At the r²SCAN level, LuRu2Si2 in I4/mmm shows a ΔH_f of -0.93 eV atom⁻¹.
According to r2SCAN+rVV10, TaBa₃As₃O in Pnma has a ΔH_f of -1.70 eV atom⁻¹.